Calculated properties

Crystal	Space group	Case	Theory	Remark	Result
WSi<sub>7</sub>GeC<sub>7</sub>	Cm, #8	close pair	GGA-PBEsol	doubtful: the cells may differ in a second way, such as a distortion that only some of them made, so their differences needn't come from the stated change	pair interaction energy (negative = attractive) -1.307 eV
MnZnGa<sub>2</sub>	P4/mmm, #123	Re<sub>Mn</sub> defect, 1 in 8	r²SCAN	doubtful: it includes the strain energy of another functional's geometry	substitution energy 1.22 eV